formula & system & method & remark & activation barrier relative to the adsorbed reactant [eV] \\
\hline
*H$_{2}$O → *OH + *H on Ru(0001) predosed with oxygen to 11.8 atoms nm⁻² & A = 1.02 nm² & optB88-vdW//rev-vdW-DF2 & the same calculation in rev-vdW-DF2 missed its lab check on clean surfaces' barriers; the layer rearranges into a higher form than its reference, and a lower one may exist & 1.45 \\
Mo(C$_{6}$H$_{6}$)$_{2}$* → Mo(C$_{6}$H$_{6}$)* + C$_{6}$H$_{6}$* on NH/Mo(110) (NH precoverage = 4.6 nm⁻²) & A = 1.75 nm² & rev-vdW-DF2 & this method missed its lab check on clean surfaces' barriers; the saddle is mainly another motion than the bond's breaking & 1.17 \\
the reaction B2* → 2 B* on Rh(111) & - & rev-vdW-DF2 & this method missed its lab check & 0.59 \\